Q: What does DFT (r2SCAN) give for Cu(Ga)–Li(i) in zincblende GaAs (charge -1) (remark: such values missed their lab check; one k-point can split like atoms by about 0.3 eV)?
A: The initial-state As 3d binding-energy shift from the perfect crystal (mean over 3 atoms 2.3 Å from the defect's centre) is -0.55 eV, the initial-state As 3d binding-energy shift from the perfect crystal (one atom 3.5 Å from the defect's centre) is -0.72 eV and the initial-state As 3d binding-energy shift from the perfect crystal (mean over 3 atoms 3.8 Å from the defect's centre) is -0.13 eV.

Q: What does DFT (r2SCAN) give for Zn on Ga's site next to interstitial H in CuAu-I ordered InGaAs2 (P-4m2) (In and Ga in alternate (001) planes (the real alloy is mostly random), charge 0) (remark: such values missed their lab check; one k-point can split like atoms by about 0.3 eV)?
A: The initial-state As 3d binding-energy shift from the perfect crystal (one atom 2.5 Å from the defect's centre) is 0.32 eV, the initial-state As 3d binding-energy shift from the perfect crystal (mean over 2 atoms 2.6 Å from the defect's centre) is -0.17 eV, the initial-state As 3d binding-energy shift from the perfect crystal (one atom 2.9 Å from the defect's centre) is -0.22 eV, the initial-state As 3d binding-energy shift from the perfect crystal (mean over 2 atoms 4.6 Å from the defect's centre) is 0.03 eV and the initial-state As 3d binding-energy shift from the perfect crystal (one atom 4.9 Å from the defect's centre) is 0.05 eV.

Q: What does DFT (r2SCAN) give for C(As)–H(i) in zincblende AlAs (F-43m) (charge 0) (remark: such values missed their lab check; one k-point can split like atoms by about 0.3 eV)?
A: The initial-state As 3d binding-energy shift from the perfect crystal (mean over 4 atoms 3.9 Å from the defect's centre, the lower in value of 2 sorts there) is -0.06 eV, the initial-state As 3d binding-energy shift from the perfect crystal (mean over 3 atoms 3.9 Å from the defect's centre, the higher in value of 2 sorts there) is 0.26 eV and the initial-state As 3d binding-energy shift from the perfect crystal (mean over 3 atoms 4.2 Å from the defect's centre) is -0.13 eV.